Simulation summary

transition-state theory on r2SCAN+rVV10 gives the reaction O-SiMe2(NMe2)* + H2O + H2O → O-SiMe2(OH)* + HNMe2 + H2O (co-reactant's ligand exchange; following O-H* + SiMe2(NMe2)2 → O-SiMe2(NMe2)* + HNMe2; the grafted Si is bonded to one O of the surface) on hydroxylated α-cristobalite SiO$_2$(101) with 4.9 single silanols per nm² (1.63 nm² cell) (remark: this method missed its lab check on barriers) a log10 of the rate constant of crossing the barrier in s⁻¹ (from the adsorbed state, 100 °C) of 2.7, a log10 of the rate constant of crossing the barrier in s⁻¹ (from the adsorbed state, 200 °C) of 4.8, a log10 of the rate constant of crossing the barrier in s⁻¹ (from the adsorbed state, 300 °C) of 6.1 and a log10 of the rate constant of crossing the barrier in s⁻¹ (from the adsorbed state, 400 °C) of 7.1.
transition-state theory on ωB97M-V//r2SCAN+rVV10 gives the reaction SiCl2(g) + H* → SiHCl2* (insertion in a surface bond) at a surface Ge atom next to Ge on H-terminated Si(001)-(2×1) (2.36 nm² cell) (remark: not checked against measurements) a log10 of the rate constant of crossing the barrier in s⁻¹ (from the adsorbed state, 800 °C) of 9.1 and a log10 of the rate constant of crossing the barrier in s⁻¹ (from the adsorbed state, 1000 °C) of 9.7.
transition-state theory on HSE06-D3(BJ)//r2SCAN+rVV10 gives the etch step (*Si)SiF3 + HF(g) + H2O(g) → *SiH + H2O(g) + SiF4(g) (HF breaking the last Si-Si back bond, with H2O as the proton's relay; once the site has reacted with 2 HF) on Si(111) with every top Si atom bearing a single H (1.15 nm² cell) (remark: r2SCAN+rVV10 missed its lab check on barriers; a lower path may exist) a log10 of the rate constant of crossing the barrier in s⁻¹ (from the adsorbed state, 25 °C) of -7.1, a log10 of the rate constant of crossing the barrier in s⁻¹ (from the adsorbed state, 250 °C) of 1.3 and a log10 of the rate constant of crossing the barrier in s⁻¹ (from the adsorbed state, 600 °C) of 5.7.